Simulation summary

Calculations on gaseous GeHBr2 (name: dibromogermyl radical) with B2GP-PLYP-D3(BJ)//ωB97X-D3(BJ) (remark: not checked against measurements) yield a vertical ionization energy of 8.85 eV, a first adiabatic ionization energy of 7.89 eV, an EA_vert of 2.21 eV, an adiabatic electron affinity Eea of 3.07 eV and an anion vertical detachment energy of 3.63 eV.
With B2GP-PLYP-D3(BJ)//ωB97X-D3(BJ), we obtain for gaseous Zr(MeCp)Me (name: methyl(methylcyclopentadienyl)zirconium) (remark: not checked against measurements) a vertical ionization energy of 5.83 eV, a first adiabatic ionization energy of 5.64 eV and an EA_vert of 0.30 eV.
Calculations on gaseous AlMe2(NH2) (name: amidodimethylaluminium) with CCSD(T)//ωB97X-D3(BJ) yield a vertical ionization energy of 9.71 eV.
With r²SCAN-D4//ωB97X-D3(BJ), we obtain for gaseous PH2(SMe) (name: (methanethiolato)phosphine) (remark: not checked against measurements) a vertical ionization energy of 9.08 eV and a first adiabatic ionization energy of 8.36 eV.
Calculations on gaseous n-C3F7I (name: heptafluoro-1-iodopropane) with r²SCAN-D4//ωB97X-D3(BJ) (remark: this method's mean absolute error is over its lab check's limit) yield a vertical ionization energy of 10.23 eV.
Calculations on gaseous Ru(allyl)I(CO)3 (name: (allyl)tricarbonyliodoruthenium) with r²SCAN-D4//ωB97X-D3(BJ) (remark: not checked against measurements) yield a vertical ionization energy of 8.21 eV, a first adiabatic ionization energy of 7.98 eV and an adiabatic electron affinity EA_ad (anion undergoes rearrangement) of 1.47 eV.
Calculations on gaseous Si(O)MeF (name: fluoro(methyl)oxosilicon) with r²SCAN-D4//ωB97X-D3(BJ) (remark: not checked against measurements) yield a vertical ionization energy of 10.87 eV, a first adiabatic ionization energy of 10.34 eV, an adiabatic electron affinity Eea of 0.90 eV and an anion vertical detachment energy of 1.88 eV.
With PBE0-D3(BJ)//ωB97X-D3(BJ), we obtain for gaseous GeH3(SiH3) (name: (silyl)germane) a vertical ionization energy of 10.36 eV.
Calculations on gaseous BMe2(NEtMe) (name: (ethylmethylamino)dimethylborane) with B2GP-PLYP-D3(BJ)//ωB97X-D3(BJ) yield a vertical ionization energy of 8.85 eV.
Calculations on gaseous SeMe(CF3) (name: methyl(trifluoromethyl)selenium) with ωB97M-V//ωB97X-D3(BJ) yield a vertical ionization energy of 9.42 eV.
With r²SCAN-D4//ωB97X-D3(BJ), we obtain for gaseous BiMe (name: methylbismuth) (remark: not checked against measurements) a vertical ionization energy of 7.63 eV, an EA_vert of 0.90 eV, an adiabatic electron affinity Eea of 0.99 eV and an anion vertical detachment energy of 0.96 eV.
With r²SCAN-D4//ωB97X-D3(BJ), we obtain for gaseous Y(SMe)3 (name: tris(methanethiolato)yttrium) (remark: not checked against measurements) a vertical ionization energy of 8.01 eV, a first adiabatic ionization energy of 7.74 eV, an EA_vert of 0.90 eV, an adiabatic electron affinity Eea of 1.02 eV and an anion vertical detachment energy of 1.14 eV.
Calculations on gaseous AsH2(NCO) (name: (isocyanato)arsine) with r²SCAN-D4//ωB97X-D3(BJ) (remark: not checked against measurements) yield a vertical ionization energy of 9.83 eV, a first adiabatic ionization energy of 9.48 eV, an adiabatic electron affinity Eea of 0.78 eV and an anion vertical detachment energy of 2.54 eV.
With PBE0-D3(BJ)//ωB97X-D3(BJ), we obtain for gaseous InMe(OH2) (name: aqua(methyl)indium) (remark: not checked against measurements) a vertical ionization energy of 7.00 eV, a first adiabatic ionization energy of 6.68 eV, an AEA (anion consists of loosely bound fragments) of 0.34 eV and a negative-ion vertical detachment energy (ion made up of loosely held fragments) of 0.53 eV.
Calculations on gaseous IrCp (name: (cyclopentadienyl)iridium) with PBE0-D3(BJ)//ωB97X-D3(BJ) (remark: not checked against measurements) yield a vertical ionization energy of 6.58 eV, a first adiabatic ionization energy of 6.44 eV, an EA_vert of 1.02 eV, an adiabatic electron affinity Eea of 1.11 eV and an anion vertical detachment energy of 1.20 eV.
With ωB97M-V//ωB97X-D3(BJ), we obtain for gaseous AlFBr (name: bromofluoroaluminium) (remark: not checked against measurements) a vertical ionization energy of 8.84 eV, an EA_vert of 1.91 eV, an adiabatic electron affinity Eea of 2.39 eV and an anion vertical detachment energy of 2.83 eV.
Calculations on gaseous Co(MeCp) (name: (methylcyclopentadienyl)cobalt) with PBE0-D3(BJ)//ωB97X-D3(BJ) yield a vertical ionization energy of 6.45 eV and a first adiabatic ionization energy of 6.43 eV.
With B2GP-PLYP-D3(BJ)//ωB97X-D3(BJ), we obtain for gaseous RhCp(CO)(N2) (name: carbonyl(cyclopentadienyl)(dinitrogen)rhodium) (remark: not checked against measurements) a vertical ionization energy of 7.27 eV, a first adiabatic ionization energy of 7.13 eV, an AEA (anion consists of loosely bound fragments) of 0.51 eV and a negative-ion vertical detachment energy (ion made up of loosely held fragments) of 2.20 eV.
Calculations on gaseous TiCl3(OSiMe3) (name: trichloro(trimethylsiloxo)titanium) with r²SCAN-D4//ωB97X-D3(BJ) (remark: not checked against measurements) yield a vertical ionization energy of 9.95 eV, a first adiabatic ionization energy of 9.39 eV, an EA_vert of 1.19 eV, an adiabatic electron affinity Eea of 1.90 eV and an anion vertical detachment energy of 2.41 eV.
With ωB97M-V//ωB97X-D3(BJ), we obtain for gaseous [GaBr3]2 (name: gallium tribromide dimer) a vertical ionization energy of 10.63 eV.
Calculations on gaseous OsO2F (name: fluorodioxoosmium) with ωB97M-V//ωB97X-D3(BJ) (remark: not checked against measurements; spin-contaminated) yield a vertical ionization energy of 10.60 eV.
Calculations on gaseous GeMe(NMe2) (name: (dimethylamido)(methyl)germanium) with ωB97M-V//ωB97X-D3(BJ) (remark: not checked against measurements) yield a vertical ionization energy of 8.25 eV, a first adiabatic ionization energy of 7.86 eV, an adiabatic electron affinity Eea of 0.04 eV and an anion vertical detachment energy of 0.37 eV.
Calculations on gaseous TeOBr (name: bromooxotellurium) with CCSD(T)//ωB97X-D3(BJ) (remark: not checked against measurements) yield a vertical ionization energy of 8.82 eV, a first adiabatic ionization energy of 8.85 eV and an EA_vert of 2.04 eV.
With ωB97M-V//ωB97X-D3(BJ), we obtain for gaseous WCl5(OH2) (name: aquapentachlorotungsten) (remark: not checked against measurements; far from the other functionals) a vertical ionization energy of 8.69 eV.
Calculations on gaseous Hf(EtCp)(NMe2)3 (name: tris(dimethylamido)(ethylcyclopentadienyl)hafnium) with PBE0-D3(BJ)//ωB97X-D3(BJ) (remark: not checked against measurements) yield a vertical ionization energy of 6.74 eV and a first adiabatic ionization energy of 6.47 eV.
Calculations on gaseous PtCl (name: platinum monochloride) with B2GP-PLYP-D3(BJ)//ωB97X-D3(BJ) (remark: not checked against measurements) yield a vertical ionization energy of 9.65 eV.
With PBE0-D3(BJ)//ωB97X-D3(BJ), we obtain for gaseous SiHBr2 (name: dibromosilyl radical) (remark: not checked against measurements) a vertical ionization energy of 8.70 eV, an EA_vert of 1.57 eV, an adiabatic electron affinity Eea of 2.44 eV and an anion vertical detachment energy of 3.10 eV.
Calculations on gaseous OBr2 (name: oxygen dibromide) with r²SCAN-D4//ωB97X-D3(BJ) (remark: not checked against measurements) yield a vertical ionization energy of 9.84 eV, an EA_vert of 1.77 eV, an adiabatic electron affinity Eea of 2.79 eV and an anion vertical detachment energy of 3.54 eV.
Calculations on gaseous BMe(OH)2 (name: dihydroxy(methyl)borane) with B2GP-PLYP-D3(BJ)//ωB97X-D3(BJ) (remark: not checked against measurements) yield a vertical ionization energy of 11.99 eV and a first adiabatic ionization energy of 10.48 eV.
With PBE0-D3(BJ)//ωB97X-D3(BJ), we obtain for gaseous Rh(PF3) (name: (trifluorophosphine)rhodium) (remark: not checked against measurements) a vertical ionization energy of 8.07 eV, a first adiabatic ionization energy of 7.72 eV, an EA_vert of 1.00 eV, an adiabatic electron affinity Eea of 1.28 eV and an anion vertical detachment energy of 1.60 eV.
With r²SCAN-D4//ωB97X-D3(BJ), we obtain for gaseous W(NtBu)(NMe2)2 (name: (tert-butylimido)bis(dimethylamido)tungsten) (remark: not checked against measurements) a vertical ionization energy of 5.46 eV, a first adiabatic ionization energy of 5.44 eV, an adiabatic electron affinity Eea of 0.26 eV and an anion vertical detachment energy of 0.69 eV.
With PBE0-D3(BJ)//ωB97X-D3(BJ), we obtain for gaseous Mg(tBu)Cl (name: (tert-butyl)chloromagnesium) (remark: not checked against measurements) a vertical ionization energy of 8.26 eV, a first adiabatic ionization energy of 7.49 eV, an EA_vert of 0.17 eV, an adiabatic electron affinity Eea of 0.79 eV and an anion vertical detachment energy of 1.33 eV.